DFT results

Compound & System & Functional & Remark & Solution energy (taking up bixbyite Dy2O3 and giving off monoclinic HfO2) [eV per Dy] \\
\hline
polar o-phase (Pca21) HfO2 (001) film with 6 layers of metal ions and vacuum on both sides & c as the polar axis, per 1×2 cell of area 52 Å²: 2 Dy replacing Hf in the innermost layers, 1 O missing, negative surface decorated with 2 H⁺ and positive surface with as many OH⁻ & LDA on r2SCAN+rVV10 geometries & not checked against measurements; the doped film is only metastable & -0.197 \\